Simulation summary

r2SCAN+rVV10 run on (101)-oriented alpha-cristobalite SiO₂ with a silanol number of 4.9 OH/nm2 (all single silanols), reaction Sn-O-H* + ZnEt2 → Sn-O-ZnEt* + C2H6 (next cycle's ligand exchange; following O-H* + SnCl4 → O-SnCl3* + HCl and then O-SnCl3* + H2O → O-SnCl2(OH)* + HCl and then O-SnCl2(OH)* + H2O → O-SnCl(OH)2* + HCl and then O-SnCl(OH)2* + H2O → O-Sn(OH)3* + HCl; the grafted Sn is bonded to one O and one OH of the surface), A_cell = 1.63 nm² (remark: the starting surface has a lower form) finished: highest occupied orbital energy E_HOMO of the unreacted slab (vacuum level at zero) = -7.86 eV, slab ε_LUMO referenced to the vacuum level (before reaction) = -2.91 eV, change in outward electric dipole moment per cell on forming the activated complex from the unreacted surface = 0.11 e Å
r2SCAN+rVV10 run on β-Si₃N₄(0001) at surface densities of 6.0 F nm⁻² and 6.0 NH nm⁻², etch step (*N)SiF3 + CH3F(g) → *N(CH3) + SiF4(g) (CH3F breaking the last Si-N back bond; once the site has reacted with 2 HF), A_cell = 1.50 nm² (remark: one edge is a state of the slab's back) finished: slab valence band maximum (VBM) including surface states, relative to vacuum, before reaction = -6.37 eV, position of the slab's lowest empty level prior to reaction, with the vacuum level set to zero = -1.77 eV, top of the slab's occupied states relative to vacuum at the end of the step, with any evolved gas removed = -5.97 eV
r2SCAN+rVV10 run on Ge(100)-2×1 with the dangling bond of every dimer atom saturated by one H, etch step (*Ge)2(*GeH)GeH + Br(g) → (*Ge)2(*GeH)Ge• + HBr(g) (Br• taking H), A_cell = 1.28 nm² (remark: its k-points omit Γ, so the gap may be too wide) finished: slab valence band maximum (VBM) including surface states, relative to vacuum, before reaction = -4.92 eV, position of the slab's lowest empty level prior to reaction, with the vacuum level set to zero = -3.54 eV
r2SCAN+rVV10 run on Si(100)-2×1 with the dangling bond of every dimer atom saturated by one H, etch step (*Si)2(*SiH)Si• + CCl4(g) → (*Si)2(*SiH)SiCl + CCl3(g) (the dangling bond taking Cl from CCl4), A_cell = 1.18 nm² (remark: its k-points omit Γ, so the gap may be too wide) finished: slab valence band maximum (VBM) including surface states, relative to vacuum, before reaction = -5.10 eV, position of the slab's lowest empty level prior to reaction, with the vacuum level set to zero = -3.97 eV, top of the slab's occupied states relative to vacuum at the end of the step, with any evolved gas removed = -5.45 eV, slab LUMO energy vs. vacuum after reaction, with any gas-phase product removed = -3.78 eV
r2SCAN+rVV10 run on otherwise saturated H/Si(110) surface, reaction PH2* + H* → PH* + H2(g) (elimination from an adsorbed fragment; the group's H leaves with the other site's H) at two bonded surface atoms (Ge-PH2 and Ge-H), A_cell = 1.25 nm² (remark: its k-points omit Γ, so the gap may be too wide; the path's product lies well above the lowest) finished: highest occupied orbital energy E_HOMO of the reacted slab (vacuum level at zero, any gaseous product desorbed) = -5.13 eV, energy of the slab's lowest unoccupied state relative to the vacuum level after reaction and removal of any gas-phase product = -4.10 eV